{"formula": "orthorhombic HO5PU", "sg": "Cmce", "xc": "r2SCAN+U", "electron effective mass m* [m0]": 20.00}
{"formula": "orthorhombic GeS4Sr2", "sg": "Pnma", "xc": "r2SCAN+rVV10", "m*h,b [m0]": 0.38, "hole effective mass along the c axis [m0]": 2.5, "m*h,a [m0]": 5.8}
{"formula": "tetragonal CCr2PrSi2", "sg": "P4/mmm", "xc": "DFT-r2SCAN", "electron occupation of the 5d subshell per praseodymium atom": 2.4, "centroid of the occupied Pr 5d PDOS (EF = 0) [eV]": -3.36, "electron occupation of the 3d subshell per chromium atom": 5.1, "centroid of the occupied Cr 3d PDOS (EF = 0) [eV]": -2.60, "electron occupation of the 3p subshell per silicon atom": 2.8, "centroid of the occupied Si 3p PDOS (EF = 0) [eV]": -3.42}
{"formula": "Mg2Ag3Ge", "sg": "P63/mmc", "xc": "DFT-r2SCAN", "bandwidth of hyperbolic dispersion [eV]": 0.00, "mean imaginary part of the interband dielectric function from 800 to 2500 nm": 38}
{"formula": "cubic manganese rhodium sulfide MnRh5S8", "sg": "F-43m", "xc": "DFT-r2SCAN", "mean Mn spin magnetic moment including the spin polarization it induces [μ_B]": 4.32}
{"formula": "tetragonal SrRuSn4 intermetallic", "sg": "I4/mcm", "case": "119Sn Mössbauer spectrum", "xc": "DFT-r2SCAN", "chemical isomer shift of tin relative to SnO2 or CaSnO3 [mm/s]": 2.21, "quadrupolar splitting for Sn [mm/s]": -1.28, "electric field gradient (EFG) Vzz at tin nuclei [×10²¹ V/m²]": 14.8, "tin electric field gradient (EFG) asymmetry parameter": 0.48}
{"formula": "SrAgBiSe3", "sg": "P21/m", "xc": "r2SCAN+rVV10 shifted to the HSE06 gap", "refractive index extrapolated to infinite wavelength": 3.02, "electronic dielectric constant": 9.11, "real refractive index (589 nm)": 3.53, "long-wavelength Δn": 0.112, "Δn at 589 nm": 0.178, "photon energy at which the direct absorption coefficient reaches 1 μm⁻¹ [eV]": 2.10}
{"formula": "monoclinic BrCl3Ru", "sg": "C2/m", "xc": "r2SCAN+rVV10", "computed smallest direct gap [eV]": 0.82}
{"formula": "CaPd2Sn", "sg": "P63/mmc", "xc": "DFT-r2SCAN", "electronic density of states at the Fermi level N(EF) [per eV per atom]": 0.52}
{"formula": "orthorhombic Ti2Pd intermetallic", "sg": "Cmcm", "xc": "DFT-r2SCAN", "total magnetic moment per atom [Bohr magnetons per atom]": 0.00}
{"formula": "CsCuCrTe2Se", "sg": "P21/m", "xc": "r2SCAN+rVV10", "electron occupation of the 5p subshell per cesium atom": 6.0, "centroid of the occupied Cs 5p PDOS (EF = 0) [eV]": -9.06, "electron occupation of the 3d subshell per copper atom": 9.7, "centroid of the occupied Cu 3d PDOS (EF = 0) [eV]": -2.60, "electron occupation of the 3d subshell per chromium atom": 4.8, "centroid of the occupied Cr 3d PDOS (EF = 0) [eV]": -2.03}
{"formula": "monoclinic La2PdPtSn4 intermetallic", "sg": "Pm", "xc": "DFT-r2SCAN", "L* value": 76, "CIE a*": 0.00, "CIELAB b*": 2, "colour coordinate C* (CIELAB)": 2}
{"formula": "tetragonal TiNb2Zn intermetallic", "sg": "P4/mmm", "xc": "DFT-r2SCAN", "volume [Å3/atom]": 16.6}
{"formula": "triclinic Co3Cu3O16Te2", "sg": "P1", "xc": "r2SCAN+U shifted to the HSE06 gap", "RI at 589 nm (vibration direction 56° from a)": 2.18, "real part of the refractive index at 589 nm with the electric field 21° off the b axis": 3.44, "refractive index (589 nm, 25° from c)": 3.46}
{"formula": "TaNiSi", "sg": "P21/m", "xc": "DFT-r2SCAN", "DOS at the Fermi level (SOC included) [per eV per atom]": 0.57, "binding energy per atom relative to free atoms (SOC included) [eV per atom]": 6.24}
{"formula": "trigonal BIn4N3Ti8", "sg": "P-3m1", "xc": "DFT-r2SCAN", "unscreened intraband plasma energy [eV]": 2.77, "lowest principal unscreened plasma frequency [eV]": 2.18, "energy of the lowest-lying plasmon [eV]": 14.29, "solar absorptance αs (opaque) [%]": 46, "visible light transmission (VLT) through a 10 nm film [%]": 22, "bandwidth of hyperbolic dispersion [eV]": 0.00}